With a fit to the RPA's screening (on r²SCAN's bands), we obtain for BaYAgSe3 [Cmcm] an inverse screening length of 1.26 Å⁻¹.
With a fit to the RPA's screening (on r²SCAN's bands), we obtain for AgZn3InS5 [P21] an inverse screening length of 1.25 Å⁻¹.
Calculations on SrGa2As2 [P2/m] with a fit to the RPA's screening (on r²SCAN's bands) yield an inverse screening length of 1.19 Å⁻¹.
Calculations on Cd4Te2SeS [I-4] with a fit to the RPA's screening (on r²SCAN's bands) yield an inverse screening length of 1.16 Å⁻¹.